compound & symmetry & functional & result \\
\hline
Sr2La2MgRu3O12 & P21/c & r²SCAN & mean Bader basin volume (Sr) 15.2 Å³; mean Bader basin volume (La) 17.6 Å³; mean Bader basin volume (Mg) 4.3 Å³; mean Bader basin volume (Ru) 10.5 Å³; mean Bader basin volume (O) 11.9 Å³ \\
tetragonal YGaSn$_{2}$ & P4/mmm & r²SCAN & mean Bader basin volume (Y) 16.6 Å³; mean Bader basin volume (Ga) 22.7 Å³; mean Bader basin volume (Sn) 27.9 Å³ \\
tetragonal V$_{4}$FeNi$_{15}$ & P4/mmm & r²SCAN & mean Bader basin volume (V) 9.1 Å³; mean Bader basin volume (Fe) 10.2 Å³; mean Bader basin volume (Ni) 11.5 Å³ \\
orthorhombic TlCeCu$_{2}$Cl$_{8}$ & Cmmm & r2SCAN+U & mean Bader basin volume (Tl) 32.4 Å³; mean Bader basin volume (Ce) 18.1 Å³; mean Bader basin volume (Cu) 13.4 Å³; mean Bader basin volume (Cl) 32.6 Å³ \\